With r²SCAN, we obtain for KCd4Bi3 (No. 123) a total magnetic moment per atom of 0.00 Bohr magnetons per atom. With r2SCAN+U, we obtain for Cs2MnMoF6 (No. 13) a ΔH_f of -2.72 eV/atom. With HSE, we obtain for Be5Cl4F6 (P-4) a calculated electronic band gap of 7.88 eV. Calculations on Cs4Ti2Si2S11 (P1) (no spin) with r2SCAN+rVV10 yield a ΔH_f of -1.28 eV/atom. Calculations on LiSn2N3 (No. 36) with r²SCAN yield a total magnetic moment per atom of 0.00 Bohr magnetons per atom. Calculations on AgCrF3 (C2/c) with r2SCAN+U yield a maximum on-site magnetic moment of 3.07 μB, a J_s of 0.00 T and a magnetic energy difference ΔE = E_other − E_FM (lowest-energy other order) of -4 meV per magnetic atom. With HSE, we obtain for Sr2InTaO6 (C2/m) a ΔH_f of -2.77 eV/atom. With the Bethe-Salpeter equation (on r2SCAN's bands), we obtain for Rb3LaI6 (No. 146) (gap: HSE06) a Bethe-Salpeter binding energy E_b of the first singlet exciton of 1.797 eV, a splitting between the lowest singlet and the lowest bright exciton of 59 meV, a total oscillator strength of the first bright excitonic transition of 0.14 per nm³, a polarization-maximized oscillator strength of the lowest bright excitonic transition of 0.2 per nm³ and a ΔE_ST of 26.7 meV. Calculations on AgScHf2O6 (P2/m) with r²SCAN yield a density ρ of 5.67 g/cc, a formation energy with respect to competing phases of 178 meV/atom and a crystal binding energy relative to isolated atoms of 6.77 eV/atom. In experiments on AlN (hexagonal, P63mc), the formation enthalpy is -318 kJ/mol (298 K). Calculations on B1 AlN with r2SCAN+rVV10 yield a ΔH_f of -1.53 eV/atom. Calculations on MgInAlF6 (No. 216) with r²SCAN yield a total magnetic moment per atom of 0.00 Bohr magnetons per atom. Calculations on KCd2Zn2Sb3 (No. 194) with r2SCAN+rVV10 yield a bulk elastic modulus of 35 GPa. With r²SCAN, we obtain for La2NiAlI (No. 187) a ΔH_f of -0.90 eV/atom. Calculations on Rh5Ir4B (No. 187) with r²SCAN yield a calculated electronic band gap of 0.00 eV. With r2SCANh, we obtain for Li4Mg2P2Te (P3m1) a total magnetic moment per atom of 0.00 Bohr magnetons per atom. Calculations on KRh3O6 (No. 162) with r²SCAN yield a volume per atom of 15.5 Å³/atom.